Computed values

At the BLYP level, the tetragonal YIrSi3 (1 0 0) surface (I4mm) (thickness t = 8.3 Å) (remark: doubtful: it includes the strain energy of another functional's geometry) shows a surface energy σ of 0.68 J/m^2.
At the r²SCAN+SOC level, the (100) surface of HfTaSi (P4/nmm) (9.5 Å film) shows a surface energy σ of 2.62 J/m^2.
At the rev-vdW-DF2 level, the tetragonal ordered Hf1.5Zr0.5Pd (1 1 0) surface (P4mm) (thickness t = 9.3 Å) (remark: doubtful: it includes the strain energy of another functional's geometry) shows a surface energy σ of 2.05 J/m^2.
At the HSE06 level, the (100) surface of Nb6NiCu (I4/mmm) (11.6 Å film) (remark: doubtful: it includes the strain energy of another functional's geometry) shows a surface energy σ of 2.29 J/m^2.
According to MACE-MPA-0 (machine-learned potential), the hexagonal NiCo2Ge2 (11-20) surface (P-6m2) (thickness t = 3.9 Å) (remark: not the ground state) has a surface energy σ of 1.16 J/m^2.
According to PET-OMat-S (machine-learned potential), the (100) surface of Pt2AgB (P21/m) (11.2 Å film) has a surface energy σ of 1.22 J/m^2.
At the r2SCAN level, the (0001) surface of PtAg (P-3m1) (9.5 Å film) shows a surface energy σ of 1.06 J/m^2.
According to r²SCAN+SOC, the monoclinic In2Ga2BAs5 (0 1 0) surface (Cm) (thickness t = 7.9 Å) (remark: doubtful: it includes the strain energy of another functional's geometry) has a surface energy σ of 0.51 J/m^2.
According to HSE06, the orthorhombic Y2NiGe6 (0 1 0) surface (Amm2) (thickness t = 7.9 Å) (remark: doubtful: it includes the strain energy of another functional's geometry) has a surface energy σ of 1.08 J/m^2.
According to Stillinger-Weber (force field), the monoclinic Cd3SSe2 (0 1 0) surface (Cc) (thickness t = 19.1 Å) has a surface energy σ of 0.84 J/m^2.
According to PBEsol, the (010) surface of GaAlNSb (Cc) (7.5 Å film) has a surface energy σ of 0.70 J/m^2.
According to r2SCAN, the orthorhombic Ti6VRh5 (0 1 0) surface (Cmmm) (thickness t = 6.4 Å) has a surface energy σ of 1.99 J/m^2.
According to PBEsol, the (10-10) surface of Mn (P63/mmc) (8.5 Å film) (remark: doubtful) has a surface energy σ of 3.20 J/m^2.
According to PBEsol, the (001) surface of Hf2Ta2NbC5 (I4/mmm) (11.2 Å film) has a surface energy σ of 1.89 J/m^2.
According to r2SCAN, the tetragonal ordered YAs0.2Sb0.8 (1 0 0) surface (I4/mmm) (thickness t = 8.6 Å) has a surface energy σ of 1.12 J/m^2.
At the PBEsol level, the orthorhombic MnFe5Al6 (0 1 0) surface (Cmmm) (thickness t = 12.1 Å) shows a surface energy σ of 2.20 J/m^2.
At the SOGGA level, the (11-20) surface of V3WAl2C2 (P3m1) (4.4 Å film) (remark: doubtful: it includes the strain energy of another functional's geometry) shows a surface energy σ of 3.11 J/m^2.
At the HSE06 level, the tetragonal VW (1 0 1) surface (P4/nmm) (thickness t = 8.2 Å) (remark: doubtful: it includes the strain energy of another functional's geometry) shows a surface energy σ of 3.33 J/m^2.
According to r²SCAN+rVV10, the tetragonal MoCr4 (1 0 0) surface (I4/m) (thickness t = 16.1 Å) has a surface energy σ of 3.81 J/m^2.
According to r2SCAN, the tetragonal Au3Cu2 (1 1 0) surface (I4/mmm) (thickness t = 6.0 Å) has a surface energy σ of 1.25 J/m^2. In the lab, Cu0.4Au0.6 (alloy) shows a mean surface energy of 0.91 J/m² (1123 K).
According to SevenNet-0 (machine-learned potential), the monoclinic CoAuCu4Sn6 (1 0 0) surface (C2/m) (thickness t = 12.5 Å) has a surface energy σ of 0.76 J/m^2.
At the PBEsol level, the orthorhombic SrMg2Au (1 1 0) surface (Cmcm) (thickness t = 4.1 Å) shows a surface energy σ of 0.74 J/m^2.
At the optB88-vdW level, the orthorhombic GaAl2PAs2 (0 0 1) surface (Immm) (thickness t = 22.7 Å) (remark: doubtful: it includes the strain energy of another functional's geometry) shows a surface energy σ of 0.79 J/m^2.
At the BEEF-vdW level, the trigonal LiYCu2P2 (10-10) surface (P-3m1) (thickness t = 6.8 Å) (remark: doubtful: it includes the strain energy of another functional's geometry) shows a surface energy σ of 1.43 J/m^2.